DFT results

[r²SCAN] Hf2NiSi2 [C2/m], neutral Ni vacancy, 30-atom cell: average outward relaxation of the first-neighbor shell around the defect = -0.049 Å, greatest distance moved by any host atom = 0.110 Å
[r²SCAN] AuRh4Ti3 [R-3m], neutral V_Au center, 32-atom cell: average outward relaxation of the first-neighbor shell around the defect = -0.069 Å, greatest distance moved by any host atom = 0.158 Å